Computed values

bare Cu(111), surface Cu atom (bonded to 9 Cu, and to N of the adsorbate; 0.1 Å above the adsorbate-free surface's top heavy atom) beside intact adsorbed 1,2,4-triazole, coverage 1.14 per nm² by r2SCAN+rVV10 => minimum bond distance r_min(Cu–Cu) 2.55 Å, largest bond length d(Cu–Cu) 2.59 Å, surface–adsorbate Cu–N bond length 2.01 Å